am-InGaZnO4, O vacancy holding one H (charge 0; as H on metal; the missing O was bonded to 1 In, 1 Ga and 1 Zn; nearest metals In at 1.9 Å, Zn at 2.0 Å, Ga at 2.3 Å, In at 2.8 Å and In at 3.5 Å)
functional: r²SCAN
remark: not checked against measurements; a learned potential made the glass; it may ionize in a larger cell; this form is never the stable one in HSE06
standard deviation of the full EPR spectrum due to In, Ga and H hyperfine splittings: 341.7 mT
rms width of the whole ESR spectrum from In, Ga and H hyperfine coupling with the dominant nucleus omitted: 71.8 mT
fractional spin participation ratio in a supercell of approximately 170 atoms: 0.064